{"formula": "Ac2SeTeF2", "sg": "P-3m1, no. 164", "xc": "HSE", "heat of formation [eV/atom]": -3.18}